Simulation summary

Crystal & Symmetry & System & Theory & Remark & Result \\
\hline
hexagonal La2O3 & P-3m1 & N on O's site next to N on O's site, charge +1, spin 1/2, on the O site with 6 La at a mean 2.73 Å and the O site with 4 La at a mean 2.39 Å, about Cs symmetry & DD-PBE0 on HSE06 geometries & this charge is never the stable one & sum of La atomic spin populations 0.09 electrons; sum of N atomic spin populations 0.85 electrons; sum of O atomic spin populations 0.06 electrons \\
m-zirconium oxide & - & La–vacancy complex (LaZr–VO), charge +2, spin 1/2, on the O site with 3 Zr at a mean 2.09 Å, about C1 symmetry & r²SCAN on HSE06 geometries & - & sum of La atomic spin populations 0.00 electrons; sum of O atomic spin populations 1.05 electrons; sum of Zr atomic spin populations -0.04 electrons \\